Simulation summary

Tl₂Sb₂TeSe₃ in #8 by r2SCAN => heat of formation -0.35 eV per atom